DFT results

loss of one H atom from adsorbed N(CH3)3 to the Rh(111) surface, leaving CH3N(CH2)CH3* and H* by harmonic transition-state theory on optB88-vdW//rev-vdW-DF2 (remark: the same calculation in rev-vdW-DF2 missed its lab check on barriers) => log10 of the forward rate constant in s⁻¹ (200 °C) 5.6, log10 of the forward rate constant in s⁻¹ (300 °C) 6.8, log10 of the forward rate constant in s⁻¹ (400 °C) 7.7, log10 of the backward rate constant in s⁻¹ (300 °C, per site at unit coverages) 5.4, log10 of the reaction probability per collision from the gas (300 °C) 0.0
loss of one Cl ligand (Al(Me-amd)Cl2* → Al(Me-amd)Cl* + Cl*) on the Al/Ir-terminated IrAl(110) slab, Me-amd: N,N'-dimethylacetamidinate by harmonic transition-state theory on r2SCAN+rVV10//rev-vdW-DF2 (remark: the same calculation in rev-vdW-DF2 missed its lab check on barriers) => log10 of the forward rate constant in s⁻¹ (200 °C) 10.4, log10 of the forward rate constant in s⁻¹ (300 °C) 11.0, log10 of the forward rate constant in s⁻¹ (400 °C) 11.4, log10 of the backward rate constant in s⁻¹ (300 °C, per site at unit coverages) 10.5, log10 of the reaction probability per collision from the gas (300 °C) 0.0
loss of one H atom from adsorbed CH3C(CH)CC(CH2)CH3 to the Ru(10-11) surface, leaving CH3C(CH)CC(CH)CH3* and H* by harmonic transition-state theory on optB88-vdW//rev-vdW-DF2 (remark: the same calculation in rev-vdW-DF2 missed its lab check on barriers) => log10 of the forward rate constant in s⁻¹ (200 °C) 9.7, log10 of the forward rate constant in s⁻¹ (300 °C) 10.4, log10 of the forward rate constant in s⁻¹ (400 °C) 10.9, log10 of the backward rate constant in s⁻¹ (300 °C, per site at unit coverages) 6.2
the reaction CH3OH* → CH3* + OH* on Ir(111) precovered with 1.9 (EtCp) per nm², 1.61 nm² cell by harmonic transition-state theory on optB88-vdW//rev-vdW-DF2 (remark: the same calculation in rev-vdW-DF2 missed its lab check on clean surfaces' barriers) => log10 of the forward rate constant in s⁻¹ (200 °C) -7.6, log10 of the forward rate constant in s⁻¹ (300 °C) -4.2, log10 of the forward rate constant in s⁻¹ (400 °C) -1.7, log10 of the backward rate constant in s⁻¹ (300 °C, per site at unit coverages) -5.7, log10 of the reaction probability per collision from the gas (300 °C, if the layer doesn't block it) -14.1
elementary step BHOC(CH3)(CHC(CH3)(O))(ads) → acac(ads) + BH(ads) on the Cu(111) surface, acac: acetylacetonate by harmonic transition-state theory on r2SCAN+rVV10//rev-vdW-DF2 (remark: the same calculation in rev-vdW-DF2 missed its lab check on barriers) => log10 of the forward rate constant in s⁻¹ (200 °C) 1.9, log10 of the forward rate constant in s⁻¹ (300 °C) 3.8, log10 of the forward rate constant in s⁻¹ (400 °C) 5.2, log10 of the backward rate constant in s⁻¹ (300 °C, per site at unit coverages) 9.1
loss of one F atom from adsorbed SiF2 to the Mo(321) surface, leaving SiF* and F* by harmonic transition-state theory on RPBE//rev-vdW-DF2 => log10 of the forward rate constant in s⁻¹ (200 °C) 11.6, log10 of the forward rate constant in s⁻¹ (300 °C) 11.9, log10 of the forward rate constant in s⁻¹ (400 °C) 12.0, log10 of the backward rate constant in s⁻¹ (300 °C, per site at unit coverages) 3.3, log10 of the reaction probability per collision from the gas (300 °C) 0.0
SiHBr3* → SiHBr2* + Br* on the Si-terminated TaSi2(10-12) surface by harmonic transition-state theory on rev-vdW-DF2 (remark: this method missed its lab check on barriers; a lower path, on which other bonds change too, may exist) => log10 of the forward rate constant in s⁻¹ (200 °C) 9.2, log10 of the forward rate constant in s⁻¹ (300 °C) 9.7, log10 of the forward rate constant in s⁻¹ (400 °C) 10.1, log10 of the backward rate constant in s⁻¹ (300 °C, per site at unit coverages) -0.6, log10 of the reaction probability per collision from the gas (300 °C) -3.1
surface reaction SiClN(CH3)2* → SiN(CH3)2* + Cl* on the Si-terminated PtSi(011) surface (axes b < a < c) by harmonic transition-state theory on RPBE//rev-vdW-DF2 => log10 of the forward rate constant in s⁻¹ (200 °C) 7.2, log10 of the forward rate constant in s⁻¹ (300 °C) 8.4, log10 of the forward rate constant in s⁻¹ (400 °C) 9.2, log10 of the backward rate constant in s⁻¹ (300 °C, per site at unit coverages) 6.4
dissociation of adsorbed PCH3 into CH3* and P* on Al-terminated θ-CuAl2(001) by harmonic transition-state theory on rev-vdW-DF2 (remark: this method missed its lab check on barriers) => log10 of the forward rate constant in s⁻¹ (200 °C) 1.4, log10 of the forward rate constant in s⁻¹ (300 °C) 3.4, log10 of the forward rate constant in s⁻¹ (400 °C) 4.9, log10 of the backward rate constant in s⁻¹ (300 °C, per site at unit coverages) -1.3
the reaction SiH3F* → SiH3* + F* on Si-terminated hexagonal MoSi2(10-11) by harmonic transition-state theory on r2SCAN+rVV10//rev-vdW-DF2 (remark: the same calculation in rev-vdW-DF2 missed its lab check on barriers) => log10 of the forward rate constant in s⁻¹ (200 °C) 3.5, log10 of the forward rate constant in s⁻¹ (300 °C) 4.8, log10 of the forward rate constant in s⁻¹ (400 °C) 5.8, log10 of the backward rate constant in s⁻¹ (300 °C, per site at unit coverages) -1.4, log10 of the reaction probability per collision from the gas (300 °C) -7.8
the reaction AlHF* → AlH* + F* on Al/Ni-terminated NiAl(110) by harmonic transition-state theory on optB88-vdW//rev-vdW-DF2 (remark: the same calculation in rev-vdW-DF2 missed its lab check on barriers) => log10 of the forward rate constant in s⁻¹ (200 °C) 5.5, log10 of the forward rate constant in s⁻¹ (300 °C) 6.8, log10 of the forward rate constant in s⁻¹ (400 °C) 7.7, log10 of the backward rate constant in s⁻¹ (300 °C, per site at unit coverages) 12.7
the reaction NiO(CH2CHCH2)* → Ni(CH2CHCH2)* + O* on Ni(111) by harmonic transition-state theory on RPBE//rev-vdW-DF2 (remark: the saddle has no imaginary mode on a rigid slab) => log10 of the forward rate constant in s⁻¹ (200 °C) 8.6, log10 of the forward rate constant in s⁻¹ (300 °C) 9.3, log10 of the forward rate constant in s⁻¹ (400 °C) 9.8, log10 of the backward rate constant in s⁻¹ (300 °C, per site at unit coverages) 6.2
CCHCHCHC* + O* -> CCHCCHC* + OH* on Co (0001) by harmonic transition-state theory on rev-vdW-DF2 (remark: this method missed its lab check on barriers) => log10 of the forward rate constant in s⁻¹ (200 °C, per site at unit coverages) -4.5, log10 of the forward rate constant in s⁻¹ (300 °C, per site at unit coverages) -1.5, log10 of the forward rate constant in s⁻¹ (400 °C, per site at unit coverages) 0.6, log10 of the backward rate constant in s⁻¹ (300 °C, per site at unit coverages) 5.2
the reaction AlI* → Al* + I* on Al/Co-terminated CoAl(110) by harmonic transition-state theory on RPBE//rev-vdW-DF2 (remark: an earlier saddle may be higher) => log10 of the forward rate constant in s⁻¹ (200 °C) 3.8, log10 of the forward rate constant in s⁻¹ (300 °C) 5.3, log10 of the forward rate constant in s⁻¹ (400 °C) 6.4, log10 of the backward rate constant in s⁻¹ (300 °C, per site at unit coverages) 7.7, log10 of the reaction probability per collision from the gas (300 °C) 0.0
dissociation of adsorbed SiIOH into SiOH* and I* on Si-terminated t-WSi2(112) (tetragonal) by harmonic transition-state theory on optB88-vdW//rev-vdW-DF2 (remark: the same calculation in rev-vdW-DF2 missed its lab check on barriers) => log10 of the forward rate constant in s⁻¹ (200 °C) 11.3, log10 of the forward rate constant in s⁻¹ (300 °C) 11.5, log10 of the forward rate constant in s⁻¹ (400 °C) 11.7
Ti(CH3)2Cl2* → Ti(CH3)Cl2* + CH3* on Al-terminated Al3Ti(110) by harmonic transition-state theory on RPBE//rev-vdW-DF2 (remark: the saddle has no imaginary mode on a rigid slab) => log10 of the forward rate constant in s⁻¹ (200 °C) 9.3, log10 of the forward rate constant in s⁻¹ (300 °C) 10.2, log10 of the forward rate constant in s⁻¹ (400 °C) 10.8, log10 of the backward rate constant in s⁻¹ (300 °C, per site at unit coverages) 9.0